Computed values

HSE06 predicts that the Fe–vacancy complex (FeGa–VGa) in wurtzite gallium mononitride [P6_3mc] (spin magnetic moments of 5 and 6 μB in charge states -1 and -2, respectively) (remark: may be a broken-symmetry spin state; the spin is unsure; the carrier's state changes on the way, so the curve is extrapolated; from an extrapolated curve; such barriers missed their lab check, and real ones can be far lower) has a classical capture barrier from the configuration-coordinate curves (electron capture at charge -1) of 0.45 eV.